Simulation summary

- monoclinic HfO2 (P2_1/c, #14), vacancy on the O sublattice, defect charge +1, S = 1/2, O position (3 × Hf, d_avg = 2.08 Å), ~C1 point symmetry: DD-PBE0 on HSE06 geometries total spin-up minus spin-down population of the Hf atoms 0.65 electrons, total spin-up minus spin-down population of the O atoms 0.35 electrons